reactant complex of the gas-phase silylation Sc(N(CH3)2)3 + Si2H6 → Sc(N(CH3)2)2(SiH3) + SiH3N(CH3)2, total electron spin 0 by ωB97M-V//ωB97X-D3(BJ) (remark: not checked against measurements) -> enthalpy at 298 K relative to the separated reactants -37.1 kJ/mol
gallium zinc oxide (amorphous, 1 Ga per 2 Zn), H atom (neighbours Zn at 1.61 Å (which has 3 O), Zn at 1.68 Å (3 O); nearest O at 2.59 and 2.74 Å) at interstitial H (charge -1; as H on metal; nearest metals Zn at 1.6 Å, Zn at 1.7 Å, Zn at 2.9 Å, Zn at 3.1 Å and Ga at 3.2 Å) by LAK on r2SCAN geometries (remark: such values missed their lab check, which had only other elements; a learned potential made the glass; usually not the lowest form at this charge) -> quadrupole coupling C_Q of ²H 0.069 MHz, field-gradient asymmetry η 0.48
Ru(0001) surface with a 1/4 ML p(2×2) oxygen adlayer in hcp hollow sites, surface Ru atom (bonded to 9 Ru, and to Zn of the adsorbate; 1.2 Å below the adsorbate-free surface's top heavy atom) beside reacted ZnEt2 (split into C2H5Zn (on Ru) and C2H5 (on Ru)), coverage = 0.57/nm2 by r2SCAN ΔSCF on r2SCAN+rVV10 geometries (remark: its lab check passed, but had no case like this; other products may be lower) -> core-level Ru 3d5/2 binding energy (from the Fermi level, calibrated to one measured line) 279.45 eV, core-level Ru 3d5/2 binding-energy shift (relative to the substrate's own line) -0.54 eV, initial-state part of the Ru 3d5/2 shift (relative to the substrate's own line) -0.46 eV, final-state (screening) part of the Ru 3d5/2 shift (relative to the substrate's own line) -0.08 eV
Al(acac)Cl2 adsorbed on Al/Cu-terminated η2-CuAl(001) (axes b < c < a), acac: acetylacetonate by RPBE//rev-vdW-DF2 (remark: the same calculation in rev-vdW-DF2 missed its lab check) -> adsorption energy (negative if bound) -0.49 eV, formation energy (against Al(s), CH4(g), H2O(g), HCl(g) and H2(g)) 1.75 eV
extra Ge atom in porous OSG (SiCOH) with CH3:Si = 2:3, charge state q = 0, arithmetic mean over cells by r2SCAN meta-GGA (remark: the glass is a bond-switching model) -> Bader charge of Ge (at the start of migration) 1.25 e, net spin moment (at the start of migration) 0.0 μB, distance from Ge to its nearest atom (at the start of migration) 1.55 Å, strain energy of the glass (at the start of migration) 8.04 eV
single O atom on free-standing monolayer 1H-WSe₂ with two Se vacancies, one per face, as close together as possible, landing-site geometry by r2SCAN+rVV10 -> distance from the sheet's mid-plane 1.17 Å, Bader charge of O -1.10 e, magnetic moment in the PAW sphere of O 0.00 μB, shortest distance from the guest O to the sheet's W 2.05 Å, largest displacement of an atom of the sheet 0.07 Å, net spin moment 0.00 μB
TaSi₂ (space group No. 180), unsupported (101̄1) film with a thickness of 1.13 nm, made, 29 atomic planes, both surfaces truncated at the Si plane 0.67 Å above the next Si plane by PBEsol on rescaled r2SCAN geometries (remark: this method missed its lab check on elements' work functions) -> work function 5.13 eV
gaseous Ta(NEtMe)3, name: tris(ethylmethylamido)tantalum by G0W0@ωB97X-D3(BJ)//ωB97X-D3(BJ) (remark: not checked against measurements) -> binding energy of occupied level 1 (counted from the highest, with levels of like energy grouped) 4.9 eV, binding energy of occupied level 2 (counted from the highest, with levels of like energy grouped) 8.1 eV, binding energy of occupied level 3 (counted from the highest, with levels of like energy grouped) 8.6 eV, binding energy of occupied level 4 (counted from the highest, with levels of like energy grouped) 11.2 eV, binding energy of occupied level 5 (counted from the highest, with levels of like energy grouped) 11.6 eV, binding energy of occupied level 6 (counted from the highest, with levels of like energy grouped) 12.5 eV
α-cristobalite SiO₂(101) with a single-silanol density of 4.9 nm⁻², band of the antisymmetric N-C stretch of CH2 bonded to C and N (mixed with the rock of CH3 bonded to C; 3 modes per cell) at the reacting site after the step O-H* + Hf(NEt2)4 → O-Hf(NEt2)3* + HNEt2, 1.6 nm² surface cell by r2SCAN+rVV10 (remark: the product may have lower forms) -> mean length of the stretching bonds 1.462 Å, Cartesian force constant between the bond's two atoms (along the bond) 17.8 eV/Å², share of the named motion in the band 58 %
Hf₂Si₂O₅N₂ (amorphous), one H2 molecule, TS geometry at one supercell's bottleneck, centred 1.77 Å from the nearest atom of the empty host, with a closest H–O contact of 1.83 Å by r2SCAN+rVV10 (remark: a learned potential made the glass; bonds of the glass change; what the saddle joins is unconfirmed; the barrier is only a lower bound for its path) -> Bader charge of the molecule -0.03 e, bond length in the molecule 0.761 Å, largest displacement of an atom of the glass 0.49 Å, strain energy of the glass 0.87 eV
elementary step (CH₃)₂NNH₂* → CH₃N(CH₂)NH₂* + H* on Rh(111) precovered with 1.9 cyclopentadienyl groups per nm², supercell area of 1.57 nm² by rev-vdW-DF2 (remark: this method missed its lab check on clean surfaces' barriers; any barrier to entering the layer is left out) -> energy of the transition state relative to the gas-phase reactant -0.53 eV
gaseous Mg(thd), name: (2,2,6,6-tetramethyl-3,5-heptanedionato)magnesium by G0W0@ωB97X-D3(BJ)//ωB97X-D3(BJ) (remark: not checked against measurements) -> binding energy of occupied level 1 (counted from the highest, with levels of like energy grouped) 6.4 eV, binding energy of occupied level 2 (counted from the highest, with levels of like energy grouped) 8.7 eV, binding energy of occupied level 3 (counted from the highest, with levels of like energy grouped) 9.6 eV, binding energy of occupied level 4 (counted from the highest, with levels of like energy grouped) 10.9 eV, binding energy of occupied level 5 (counted from the highest, with levels of like energy grouped) 11.8 eV, binding energy of occupied level 6 (counted from the highest, with levels of like energy grouped) 11.9 eV
Ge₄Se₃S (space group No. 2), Au substitutional on Ge, ordered alloy, host site 2i (neighbors: 1 × S, 2 × Se, ⟨d⟩ = 2.53 Å) by r2SCAN+rVV10 -> distance from the Au atom to its nearest neighbour, S (charge 0) 2.33 Å, displacement of the Au atom from the lattice site (charge 0) 0.86 Å, distance from the Au atom to its nearest neighbour, S (charge -1) 2.43 Å, displacement of the Au atom from the lattice site (charge -1) 0.85 Å, distance from the Au atom to its nearest neighbour, Ge (charge -3) 2.49 Å, displacement of the Au atom from the lattice site (charge -3) 0.36 Å
α-quartz GeO2 (space group P3121), interstitial Cu by HSE06 hybrid DFT (remark: a lower state may be missing; a less sure level; may be too deep; less sure for a partly filled d or f shell; the host's gap may be too narrow; this method missed its lab check) -> transition level below conduction band (+1/0) 0.04 eV
PbZr₀.₅Ti₀.₅O₃(001) thin-film capacitor (polar tetragonal P4mm phase) with Ir-terminated IrAl(001) electrodes at zero bias (short circuit), 17 cation planes thick, ending in (Zr,Ti)O2, ordered alloy, CsCl-type IrAl strained to fit the film, abrupt single-domain model, planes counted from the interface that the polarization points away from by r2SCAN+rVV10 (remark: not checked against measurements; the electrode is strained by up to 5.7%) -> out-of-plane polar cation-anion offset in cation plane 7 0.31 Å, out-of-plane polar cation-anion offset in cation plane 8 0.41 Å, out-of-plane polar cation-anion offset in cation plane 9 0.31 Å, out-of-plane polar cation-anion offset in cation plane 10 0.42 Å, out-of-plane polar cation-anion offset in cation plane 11 0.31 Å, out-of-plane polar cation-anion offset in cation plane 12 0.42 Å
gas-phase protolysis Mo(N(CH3)2)4 + (CH3)2NNH2 → Mo(CH3N(CH3)NH)(N(CH3)2)3 + HN(CH3)2 by PW6B95-D3(BJ)//ωB97X-D3(BJ) (remark: the same calculation in ωB97M-V missed its lab check on transition metals' reaction enthalpies) -> reaction enthalpy at 298 K -6.4 kJ/mol